Calculated properties

hexagonal GaN, Mn–Zn complex (Mn$_\text{Ga}$–Zn$_\text{Ga}$), charge -1, spin 2, about Cs symmetry, nucleus: Ga with 4 N at 1.91 to 1.96 Å, 3.17 Å from the atom with the most spin, mean of 2 alike
functional: PBEsol on HSE06 geometries
nuclear quadrupole coupling constant (NQCC) of gallium-69: -7.38 MHz
spin density integrated over the atom's Voronoi cell: 0.018 electrons